Computed values

Calculations on Ag on Al's site in wurtzite AlN (space group P63mc) (net spin 3 μB at charge +1 and 2 μB at charge 0) with DFT (r2SCAN) yield a mass-weighted atomic displacement between the relaxed +1 and 0 charge states of 1.12 amu^½ Å and a largest single-atom relaxation between charge states +1 and 0 of 0.07 Å.
Calculations on P on Ge's site next to P on Ge's site in diamond-cubic Ge (space group Fd-3m) (net spin 0 μB at charge +2 and 1 μB at charge +1) with HISS (remark: the pair isn't bound at some charges) yield a mass-weighted atomic displacement between the relaxed +2 and +1 charge states of 3.67 amu^½ Å and a largest single-atom relaxation between charge states +2 and +1 of 0.23 Å.
With DD-r²SCAN, we obtain for Au on Ga's site in zinc-blende GaAs (space group F-43m) (net spin 3 μB at charge +1 and 2 μB at charge 0) (remark: the spin is unsure) a mass-weighted atomic displacement between the relaxed +1 and 0 charge states of 2.87 amu^½ Å and a largest single-atom relaxation between charge states +1 and 0 of 0.12 Å.
Calculations on interstitial C near the a-HfO2/a-InGaZn4O7 interface (0.4 Å into the amorphous HfO2 from interface 2, bonded to 3 O at charge +4, bonded to 2 O + 1 Zn at charge +2) with hybrid DFT (HSE06) (remark: one site in one model; one charge is only metastable; not converged with the cell's size; its depth differs with its charge; this method missed its lab check; includes rebonding) yield a ΔQ between the relaxed geometries of charge states +4 and +2 of 21.0 amu^½ Å.
Calculations on the H–Mg complex (H_i–Mg_Hf) in ordered Hf0.5Zr0.5O2 (space group Pc) (net spin 1 μB at charge +2 and 0 μB at charge +1, in a metastable form at charge +1) with HISS yield a mass-weighted atomic displacement between the relaxed +2 and +1 charge states of 3.13 amu^½ Å and a largest single-atom relaxation between charge states +2 and +1 of 0.27 Å.
With DD-r²SCAN, we obtain for a Cu interstitial defect in zinc blende Si0.5Ge0.5 (space group F-43m) (an ordered alloy, net spin 0 μB at charge +1 and 1 μB at charge 0) a mass-weighted atomic displacement between the relaxed +1 and 0 charge states of 0.42 amu^½ Å and a largest single-atom relaxation between charge states +1 and 0 of 0.02 Å.
Calculations on the vacancy–Ca complex (V_O–Ca_Hf) in baddeleyite-type HfO2 (on the O site with 3 Hf neighbours at a mean 2.08 Å, net spin 0 μB at charge +2 and 1 μB at charge +1, in a metastable form at charge +1) with hybrid DFT (HSE06) (remark: one charge is never the lowest (negative U)) yield a mass-weighted atomic displacement between the relaxed +2 and +1 charge states of 3.47 amu^½ Å and a largest single-atom relaxation between charge states +2 and +1 of 0.16 Å.
Calculations on an As atom occupying an O lattice site in monoclinic O2Zr (space group P2_1/c) (on the O site with 3 Zr neighbours at a mean 2.09 Å, net spin 1 μB at charge 0 and 0 μB at charge -1) with HISS (remark: it has rearranged away from the named sites; one charge is never the lowest (negative U)) yield a mass-weighted atomic displacement between the relaxed 0 and -1 charge states of 2.20 amu^½ Å and a largest single-atom relaxation between charge states 0 and -1 of 0.16 Å.
Calculations on an O vacancy near the interface of amorphous La2O3 on amorphous HfO2 (5.7 Å into the amorphous La2O3 from interface 1, at a site bonded to 4 La) with hybrid DFT (HSE06) (remark: one site in one model; the glass itself may hold the carrier; the defect moves or rebonds away from this site; not converged with the cell's size; a lower structure may be missing; this method missed its lab check; includes rebonding) yield a ΔQ between the relaxed geometries of charge states +2 and -1 of 24.7 amu^½ Å.
With hybrid DFT (HSE06), we obtain for a N atom occupying an O lattice site in bixbyite In2O3 (net spin 1 μB at charge +2 and 0 μB at charge +1) (remark: one charge is never the lowest (negative U)) a mass-weighted atomic displacement between the relaxed +2 and +1 charge states of 3.03 amu^½ Å and a largest single-atom relaxation between charge states +2 and +1 of 0.23 Å.
Calculations on a F atom occupying an O lattice site in sinoite (N2OSi2) (net spin 1 μB at charge 0 and 0 μB at charge -1, in a metastable form at charge 0) with DD-r²SCAN (remark: one charge is never the lowest (negative U); it has rearranged away from the named sites) yield a mass-weighted atomic displacement between the relaxed 0 and -1 charge states of 7.10 amu^½ Å and a largest single-atom relaxation between charge states 0 and -1 of 0.96 Å.
Calculations on a Sn atom occupying an Al lattice site in rhombohedral perovskite AlLaO3 (net spin 1 μB at charge 0 and 0 μB at charge -1) with hybrid DFT (HSE06) (remark: one charge is never the lowest (negative U)) yield a mass-weighted atomic displacement between the relaxed 0 and -1 charge states of 3.27 amu^½ Å and a largest single-atom relaxation between charge states 0 and -1 of 0.34 Å.
Calculations on the vacancy–C complex (V_N–C_N) in beta-N4Si3 (space group P6_3/m) (on the N site with 3 Si neighbours at a mean 1.74 Å and the N site with 3 Si neighbours at a mean 1.74 Å, net spin 0 μB at charge -2 and 1 μB at charge -3) with HISS (remark: the pair isn't bound at some charges) yield a mass-weighted atomic displacement between the relaxed -2 and -3 charge states of 1.46 amu^½ Å and a largest single-atom relaxation between charge states -2 and -3 of 0.17 Å.
With HISS, we obtain for a Pt atom occupying an Al lattice site in α-Al2O3 (net spin 1 μB at charge -4 and 0 μB at charge -5) (remark: it has rearranged away from the named sites; one charge is never the lowest (negative U); the same atoms are lower as another defect; an unsure charge correction) a mass-weighted atomic displacement between the relaxed -4 and -5 charge states of 7.93 amu^½ Å and a largest single-atom relaxation between charge states -4 and -5 of 0.98 Å.
Calculations on N on Si's site next to Pt on Si's site in diamond cubic Si (space group Fd-3m) (net spin 0 μB at charge +1 and 1 μB at charge 0) with DD-r²SCAN (remark: one charge is never the lowest (negative U)) yield a mass-weighted atomic displacement between the relaxed +1 and 0 charge states of 1.45 amu^½ Å and a largest single-atom relaxation between charge states +1 and 0 of 0.09 Å.
With HISS, we obtain for the vacancy–Al complex (V_Ga–Al_Zn) in GaInO4Zn (space group P2/m) (with its cations ordered, net spin 1 μB at charge +1 and 0 μB at charge 0) (remark: one charge is never the lowest (negative U)) a mass-weighted atomic displacement between the relaxed +1 and 0 charge states of 3.27 amu^½ Å and a largest single-atom relaxation between charge states +1 and 0 of 0.25 Å.
With DFT (r2SCAN), we obtain for S on O's site next to interstitial H in alpha-quartz SiO2 (space group P3221) (net spin 1 μB at charge 0 and 0 μB at charge -1, in a metastable form at charge 0) (remark: one charge is never the lowest (negative U)) a mass-weighted atomic displacement between the relaxed 0 and -1 charge states of 5.72 amu^½ Å and a largest single-atom relaxation between charge states 0 and -1 of 0.58 Å.
With DFT (r2SCAN), we obtain for a Cu atom occupying an Y lattice site in cubic O3Y2 (space group Ia-3) (on the Y site with 6 O neighbours at a mean 2.28 Å, net spin 1 μB at charge +1 and 2 μB at charge 0, in a metastable form at charge 0) a mass-weighted atomic displacement between the relaxed +1 and 0 charge states of 6.87 amu^½ Å and a largest single-atom relaxation between charge states +1 and 0 of 0.66 Å.
With DFT (r2SCAN), we obtain for the H–In complex (H_i–In_Zn) in wurtzite OZn (space group P6_3mc) (net spin 1 μB at charge +1 and 0 μB at charge 0, in a metastable form at charge 0) (remark: one charge is never the lowest (negative U); the pair isn't bound at some charges; one charge would lose its carrier to a band) a mass-weighted atomic displacement between the relaxed +1 and 0 charge states of 3.24 amu^½ Å and a largest single-atom relaxation between charge states +1 and 0 of 0.42 Å.
With hybrid DFT (HSE06), we obtain for the Mg–Ge complex (Mg_Si–Ge_Si) in 4H-CSi (on the hexagonal site of Si and the quasi-cubic site of Si, net spin 1 μB at charge -1 and 0 μB at charge -2) (remark: the pair isn't bound at some charges) a mass-weighted atomic displacement between the relaxed -1 and -2 charge states of 0.82 amu^½ Å and a largest single-atom relaxation between charge states -1 and -2 of 0.07 Å.
With hybrid DFT (HSE06), we obtain for interstitial O near the interface of amorphous SiO2 on amorphous InGaZnO4 (5.7 Å into the amorphous InGaZnO4 from interface 1, bonded to 1 In + 1 O + 1 Zn at charge +2, bonded to 2 Ga + 1 In + 1 Zn at charge -2) (remark: one site in one model; the glass itself may hold the carrier; includes a wider rearrangement of the stack; the defect moves or rebonds away from this site; not converged with the cell's size; its depth differs with its charge; this method missed its lab check; includes rebonding) a ΔQ between the relaxed geometries of charge states 0 and -2 of 24.0 amu^½ Å.
With hybrid DFT (HSE06), we obtain for a vanadium atom occupying a Mg lattice site in B1 MgO (net spin 2 μB at charge +1 and 3 μB at charge 0) a mass-weighted atomic displacement between the relaxed +1 and 0 charge states of 1.08 amu^½ Å and a largest single-atom relaxation between charge states +1 and 0 of 0.10 Å.
With HISS, we obtain for Fe on Ga's site next to In on Ga's site in wurtzite GaN (space group P63mc) (net spin 5 μB at charge 0 and 4 μB at charge -1, in a metastable form at charge -1) a mass-weighted atomic displacement between the relaxed 0 and -1 charge states of 0.96 amu^½ Å and a largest single-atom relaxation between charge states 0 and -1 of 0.09 Å.
With hybrid DFT (HSE06), we obtain for the C self-interstitial in cubic diamond (C) (net spin 1 μB at charge +1 and 0 μB at charge 0) (remark: the spin is unsure; may be a broken-symmetry spin state) a mass-weighted atomic displacement between the relaxed +1 and 0 charge states of 0.53 amu^½ Å and a largest single-atom relaxation between charge states +1 and 0 of 0.05 Å.
Calculations on a Se atom occupying an O lattice site in β-Ga2O3 (space group C2/m) (on the O site with 3 Ga neighbours at a mean 1.91 Å, net spin 1 μB at charge +3 and 0 μB at charge +2) with HISS (remark: one charge is never the lowest (negative U)) yield a mass-weighted atomic displacement between the relaxed +3 and +2 charge states of 3.36 amu^½ Å and a largest single-atom relaxation between charge states +3 and +2 of 0.20 Å.
With hybrid DFT (HSE06), we obtain for interstitial O near the interface of amorphous HfO2 on amorphous InGa3Zn2O8 (1.0 Å into the amorphous InGa3Zn2O8 from interface 2, bonded to 1 Hf + 1 In + 2 O at charge +2, bonded to 2 Hf + 1 In at charge -2) (remark: one site in one model; the glass itself may hold the carrier; not converged with the cell's size; this method missed its lab check; includes rebonding) a ΔQ between the relaxed geometries of charge states +2 and +1 of 13.4 amu^½ Å.
With hybrid DFT (HSE06), we obtain for interstitial O near the interface of SiO2 on Si(111) (2.9 Å into the amorphous SiO2 from interface 1, bonded to 1 O + 1 Si at charge 0, bonded to 2 Si at charge -2) (remark: one site in one model; includes a wider rearrangement of the stack; this method missed its lab check; includes rebonding) a ΔQ between the relaxed geometries of charge states 0 and -2 of 17.6 amu^½ Å.
With DD-r²SCAN, we obtain for a Mo atom occupying a Ti lattice site in tetragonal O3SrTi (space group I4/mcm) (net spin 0 μB at charge +2 and 1 μB at charge +1) (remark: depends on the cell's size; may include a distortion of the host itself) a mass-weighted atomic displacement between the relaxed +2 and +1 charge states of 2.13 amu^½ Å and a largest single-atom relaxation between charge states +2 and +1 of 0.10 Å.
Calculations on an Ag atom occupying a Sn lattice site in rutile O2Sn (space group P4_2/mnm) (net spin 2 μB at charge -1 and 1 μB at charge -2) with HISS yield a mass-weighted atomic displacement between the relaxed -1 and -2 charge states of 1.54 amu^½ Å and a largest single-atom relaxation between charge states -1 and -2 of 0.19 Å.
Calculations on a vacant N site close to the coherent, pseudomorphic Al0.5Ga0.5N/GaN(0001) interface (6.0 Å into the Al0.5Ga0.5N from interface 1, the Ga face, (0001), of GaN against Al0.5Ga0.5N, at a site bonded to 2 Al + 2 Ga) with hybrid DFT (HSE06) (remark: one site in one model; this method missed its lab check; includes rebonding) yield a ΔQ between the relaxed geometries of charge states +3 and +1 of 6.9 amu^½ Å.
Calculations on V_O near the interfaces of a HfO2/SiO2 bilayer on Si(110) (0.1 Å into the amorphous HfO2 from interface 2, the first interface of SiO2 with HfO2, at a site bonded to 2 Hf + 1 Si) with hybrid DFT (HSE06) (remark: one site in one model; a nearby site is lower; a lower state of another sort isn't counted; a lower structure may be missing; this method missed its lab check; includes rebonding) yield a ΔQ between the relaxed geometries of charge states +2 and +1 of 10.6 amu^½ Å.
Calculations on an N dangling bond (backed by two Si) near the interface of Si3N4 on GaN(1-100) (3.4 Å into the amorphous Si3N4 from interface 2) with hybrid DFT (HSE06) (remark: one site in one model; this method missed its lab check; includes rebonding) yield a ΔQ between the relaxed geometries of charge states +1 and 0 of 5.7 amu^½ Å.